4H-SiC (P63mc), Al on Si's site next to a vacancy of C, 4H polytype, charge -2, spin 1/2, on the hexagonal site of Si and the quasi-cubic site of C, about Cs symmetry, nucleus: C with 4 Si at 1.89 to 1.90 Å, 4.82 Å from the atom with the most spin, mean of 2 alike
functional: PBEsol on HSE06 geometries
A_iso(¹³C): 3.67 MHz
dipolar ¹³C hyperfine coupling constant T (A∥ = a_iso + 2T): 0.34 MHz
site spin magnetisation (Voronoi-cell integration): 0.004 electrons

alpha-quartz SiO2 (P3221), defect pair of a C atom occupying an O lattice site and a C atom occupying a Si lattice site, charge +1, spin 1/2, about C1 symmetry, nucleus: C with 2 O at 1.28 Å and 1 C at 1.45 Å, part of the defect, 1.45 Å from the atom with the most spin
functional: r²SCAN on HSE06 geometries
remark: in a test radical the isotropic part was over 25% off the all-electron value
A_iso(¹³C): -3.86 MHz
dipolar ¹³C hyperfine coupling constant T (A∥ = a_iso + 2T): 10.3 MHz

C (Fd-3m), Cl on C's site, charge +1, spin 1, about C2v symmetry, nucleus: C with 4 C at 1.48 to 1.56 Å, 1.48 Å from the atom with the most spin, mean of 4 alike
functional: HSE06 hybrid DFT
A_iso(¹³C): -9.35 MHz
dipolar ¹³C hyperfine coupling constant T (A∥ = a_iso + 2T): 0.49 MHz
site spin magnetisation (Voronoi-cell integration): -0.004 electrons
s-orbital spin population in the atom's PAW sphere: -0.003 electrons
atomic p spin population ρp (PAW sphere): -0.017 electrons

β-Si3N4 (P63/m), C interstitial, charge +3, spin 1/2, about Cs symmetry, nucleus: C with 3 N at 1.41 to 1.43 Å and 2 Si at 2.18 Å, part of the defect and with the most spin
functional: r²SCAN on HSE06 geometries
remark: in a test radical the isotropic part was over 25% off the all-electron value
A_iso(¹³C): 279 MHz
dipolar ¹³C hyperfine coupling constant T (A∥ = a_iso + 2T): 65.2 MHz

orthorhombic Si2N2O (Cmc21), defect pair of a C atom occupying a N lattice site and the N vacancy, charge -1, spin 1/2, about C1 symmetry, nucleus: C with 3 Si at 1.76 Å, part of the defect, 3.06 Å from the atom with the most spin
functional: PBEsol on HSE06 geometries
A_iso(¹³C): -3.05 MHz
dipolar ¹³C hyperfine coupling constant T (A∥ = a_iso + 2T): -0.52 MHz
site spin magnetisation (Voronoi-cell integration): -0.004 electrons

diamond cubic Si (Fd-3m), defect pair of a C substitutional and a Cr interstitial, charge 0, spin 2, about Cs symmetry, nucleus: C with 3 Si at 1.91 to 1.94 Å and 1 Cr at 2.08 Å, part of the defect, 2.08 Å from the atom with the most spin
functional: HSE06 hybrid DFT
remark: rough, as it's sensitive to the k-mesh
A_iso(¹³C): -15.5 MHz
dipolar ¹³C hyperfine coupling constant T (A∥ = a_iso + 2T): -2.32 MHz

alpha-Al2O3 (R-3c), defect pair of a C atom occupying an Al lattice site and the Al vacancy, charge +3, spin 5/2, about C1 symmetry, nucleus: C with 3 O at 1.28 to 1.29 Å, part of the defect, 6.48 Å from the atom with the most spin
functional: HSE06 hybrid DFT
A_iso(¹³C): 0.01 MHz
dipolar ¹³C hyperfine coupling constant T (A∥ = a_iso + 2T): 0.20 MHz
site spin magnetisation (Voronoi-cell integration): 0.000 electrons

HfZrO4 (Pc), C on O's site, polar orthorhombic phase, Hf and Zr in alternate (001) planes, charge +1, spin 1/2, on the O site with 2 Hf and 2 Zr at a mean 2.19 Å, about C1 symmetry, nucleus: C with 1 O at 1.43 Å, 2 Zr at 2.23 to 2.26 Å and 2 Hf at 2.36 to 2.53 Å, part of the defect and with the most spin
functional: r²SCAN on HSE06 geometries
remark: this charge is never the stable one; in a test radical the isotropic part was over 25% off the all-electron value
A_iso(¹³C): 114 MHz
dipolar ¹³C hyperfine coupling constant T (A∥ = a_iso + 2T): 64.4 MHz